First-principles data

With LDA, we obtain for CoCu in P6$_3$/mmc (remark: doubtful: it includes the strain energy of another functional's geometry) a formation enthalpy of 0.2 eV/atom.
With rev-vdW-DF2, we obtain for HfSnSe$_2$Te$_2$ in P3m1 (fixed HfPtSe$_2$Te$_2$ cell) a density of states within about 0.2 eV of the Fermi energy of 0.236 states/eV per atom.